First-principles data

At the PET-OMAD-S (machine-learned potential) level, TiSi (P63/mmc) shows a lowest optical phonon at the zone centre (negative if imaginary) of 170.1 cm⁻¹.
According to HSE06, Ba2TiMnO6 (#225) (remark: not the ground state) has a lowest optical phonon at the zone centre (negative if imaginary) of -186.4 cm⁻¹.
At the r²SCAN level, In5AlP4As2 (#156) (with the lattice vectors of In5AlP4Sb2) shows a lowest optical phonon at the zone centre (negative if imaginary) of 34.48 cm⁻¹.
According to rVV10, Ge2In2STe4 (#164) has a lowest optical phonon at the zone centre (negative if imaginary) of -113.8 cm⁻¹.